LAK on r2SCAN geometries run on InGaZnO4 in the amorphous phase, O atom (bonded to 2 In and 1 Ga; 2.85 Å from the defect) at an O vacancy holding two H (charge +2; as one H on metal and a hydroxyl; the missing O was bonded to 1 In, 1 Ga and 1 Zn; nearest metals Ga at 1.8 Å, In at 2.4 Å, Zn at 2.5 Å, Zn at 3.0 Å and Ga at 3.6 Å) (remark: such values missed their lab check; a learned potential made the glass) finished: ¹⁷O quadrupole coupling C_Q (eQV_zz/h) = 4.20 MHz